Computed values

formula; case; method; remark; log k (base 10, s⁻¹), 400 °C; log k (base 10, s⁻¹), 600 °C; log k (base 10, s⁻¹), 800 °C; log k (base 10, s⁻¹), 1000 °C
otherwise H-covered Si(001)-2×1, strained by +1.5% in its plane; reaction Cl* + H* → HCl(g) (recombinative desorption) with one atom from each of two neighbouring top atoms that aren't dimerised (SiH-Cl and SiH-H), 2.44 nm² cell; transition-state theory on HSE06-D3(BJ)//r2SCAN+rVV10; "r2SCAN+rVV10 missed its lab check on barriers; a lower path may exist"; -3.2; 0.5; 2.8; 4.4